Computed values

Zr2GaSb3 [P-4m2], +1.2% shear strain between [100] and [001] / DFT-HSE06 / density of states within about 0.2 eV of the Fermi energy: 0.281 states/eV per atom / strain-induced change in total energy: 0.711 meV atom⁻¹ / shear stress: 0.841 GPa
In2AlGa3N6 [P1, No. 1] / DFT-r2SCAN / static dielectric constant: 10.7
ordered Zn0.4Cd0.6S0.6Se0.4 [R3m, No. 160] / r2SCAN+D4 / electron effective mass m*: 0.14 m_e
FeRh2In [P4/mmm, No. 123], -3% [100] uniaxial strain / DFT-HSE06 / density of states within about 0.2 eV of the Fermi energy: 0.187 states/eV per atom / spin polarisation of the electronic states near the Fermi level: 42.37 % / max. atomic spin moment m_s: 3.739 μB / strain-induced change in total energy: 9.618 meV atom⁻¹ / σ_uniaxial (tensile > 0): -6.804 GPa
Ti5Fe [P4/mmm] / DFT-PBEsol (remark: without LO-TO splitting) / highest-frequency Γ mode without LO–TO splitting: 312 cm-1
Ti4Co7Ni [P2/m], at 5 GPa / DFT-HSE06 / density of states within about 0.4 eV of the Fermi energy: 0.866 states/eV per atom
CsScS2 [R-3m, No. 166] / DFT-PBEsol / static dielectric constant: 15.4
Al4NP2Bi [P-4m2, No. 115] / DFT-PBEsol (remark: without LO-TO splitting) / highest-frequency Γ mode without LO–TO splitting: 470 cm-1
Sr2AuP [R-3m, No. 166] / MACE-MPA-0 (machine-learned potential) / lowest optical phonon frequency at Γ (imaginary shown as negative): 60.92 cm-1
AgAuAl2O4 [P-6m2] / r2SCAN+D3(BJ) / calculated energy band gap: 0.79 eV
PbReF6 [R-3, No. 148] / BEEF-vdW / max. atomic spin moment m_s: 2.449 μB
ordered Mg0.75Zn0.25O [Pm, No. 6] / DFT (LDA) (remark: doubtful: it includes the strain energy of another functional's geometry) / E_form: -2.62 eV/atom